Simulation summary

Q: What does r²SCAN give for a substitutional In impurity at the Cd site in CdF2 (P42/mnm) (on 1 of 8 sublattice sites)?
A: The substitution energy is 0.21 eV.

Q: What does mBEEF give for BS2 (P21/c) (remark: doubtful: it includes the strain energy of another functional's geometry)?
A: The formation enthalpy is -0.49 eV per atom.

Q: What does PET-OMat-S (machine-learned potential) give for CaMgAu4In2 (R-3m)?
A: The elastic constant C44 is 14.88 GPa, the Poisson's ratio (Voigt–Reuss–Hill average) is 0.377, the vL (polycrystal) is 2.771 km/s, the transverse sound velocity vt of the polycrystalline aggregate is 1.231 km/s and the Debye temperature ΘD from the average sound velocity is 150.4 K.

Task: estimate the DD-RSH-CAM result for a substitutional Br impurity at the S site (5-fold site) in Y2OS2 (P21/c) (on 1 of 16 sublattice sites).
Answer: computed largest energy gap near the Fermi level 3.180 eV, net μ_spin per cell 1 Bohr magnetons and maximum local spin moment 0.107 Bohr magnetons

Q: What does HSE give for the neutral Al vacancy (site 3 of 3) in CaCu6Al6 (C2/m) (vs. pure elements, 26 atoms/cell) (remark: doubtful: it includes the strain energy of another functional's geometry)?
A: The defect formation enthalpy ΔHf is 1.87 eV.

Q: What does PET-MAD-S 1.6 (machine-learned potential) give for Sc3CF3 (R-3) (remark: doubtful: it includes the strain energy of another functional's geometry)?
A: The formation enthalpy is -2.70 eV per atom.

Task: estimate the rev-vdW-DF2 result for the (001) surface of rock-salt TaC (Fm-3m) (8.9 Å film).
Answer: density of states within about 0.2 eV of the Fermi energy 0.309 states/eV per atom

Task: estimate the r2SCAN+D3(BJ) result for a substitutional Ga impurity at the Al site in ScAgZnAl (F-43m) (on 1 of 8 sublattice sites).
Answer: density of states within about 0.4 eV of the Fermi energy 0.294 states/eV per atom

Task: estimate the DFT-LDA result for a substitutional Si impurity at the Ge site in Sc4Ge3 (I-43d) (on 1 of 12 sublattice sites) (remark: doubtful: the average over energy may be far from the value at the Fermi level itself, and can even change the other way).
Answer: density of states within about 0.4 eV of the Fermi energy 0.502 states/eV per atom

Task: estimate the HSEsol result for a substitutional N impurity at the Se site (site 3 of 3) in a sheet of In8Te2Se3S3 (on 1 of 6 sublattice sites) (remark: doubtful).
Answer: conduction band minimum below the vacuum level 4.87 eV

Q: What does GGA-PBEsol give for Sc8P4Se3S (Fmm2)?
A: The cell volume per atom is 18.6 Å^3/atom.

Task: estimate the DFT-LDA result for the (010) surface plane of CdHgZnSe3 (Cm) (4.2-Å-thick slab) (remark: doubtful: it includes the strain energy of another functional's geometry).
Answer: surface formation energy 0.43 J/m2

Task: estimate the PET-OMat-S (machine-learned potential) result for Hg substituting for Cd (site 5 of 5) in Cd5Zn2S7 (P1) (1 in 10).
Answer: substitution energy 1.06 eV

Q: What does MACE-MPA-0 (machine-learned potential) give for Rh4Ni (R-3m)?
A: The Hill shear modulus is 131.2 GPa, the polycrystalline Young's modulus (Hill) is 337.9 GPa, the elastic constant C11 is 468.1 GPa, the elastic constant C12 is 181.1 GPa, the elastic constant C13 is 154.3 GPa and the elastic constant C33 is 467.7 GPa.

Q: What does GGA-PBEsol give for the (110) surface plane of WRu2Al (Fm-3m) (10.7-Å-thick slab)?
A: The workfunction is 4.84 eV.

Task: estimate the GGA-PBEsol result for the (11-20) surface plane of CdHg2Zn2Se5 (R3m) (4.2-Å-thick slab).
Answer: VBM depth below vacuum 5.61 eV

Q: What does r2SCAN+rVV10 give for Te substituting for Sb in GaAl5As5Sb (P3m1) (1 in 4) (remark: doubtful)?
A: The substitution energy is 0.18 eV.

Task: estimate the GGA-PBEsol result for a substitutional Cu impurity at the Pt site in LaPt4Zn (F-43m) (on 1 of 16 sublattice sites).
Answer: substitution energy 0.46 eV

Q: What does GGA-PBEsol give for the (100) surface of Sc2Co2Si (Immm) (7.5 Å film)?
A: The workfunction is 3.83 eV.

Task: estimate the DFT-LDA result for a substitutional Sr impurity at the Ca site in a sheet of CaHI (Sr doping level: 25%).
Answer: computed largest energy gap near the Fermi level 3.655 eV and computed energy gap between occupied and unoccupied states 3.655 eV

Q: What does DFT-LDA give for neutral interstitial H in Ca5Ge3H (I4/mcm) (cell size N_atoms = 36)?
A: The density of states within about 0.4 eV of the Fermi energy is 0.449 states/eV per atom.

Q: What does HSE give for ordered In0.5Ga0.5As (P4/mmm)?
A: The density of states within about 0.4 eV of the Fermi energy is 0.423 states/eV per atom and the ΔE_mix vs. Fm-3m InAs and Fm-3m GaAs is 42.49 meV per atom.

Task: estimate the r²SCAN result for NiPtTe10 (C2/m).
Answer: ρ 7.170 g/cm³, mean nearest-neighbor separation 2.715 Å, a 10.41 Å, lattice parameter b 8.140 Å, lattice parameter c 9.823 Å and conventional unit cell angle β 121.7 °

Q: What does HSE give for the (101) surface plane of BaMn2Ge2 (I4/mmm) (11.5-Å-thick slab)?
A: The density of states within about 0.2 eV of the Fermi energy is 0.302 states/eV per atom, the electron spin polarization in an energy window around EF is 50.58 % and the maximum local spin moment is 3.966 Bohr magnetons.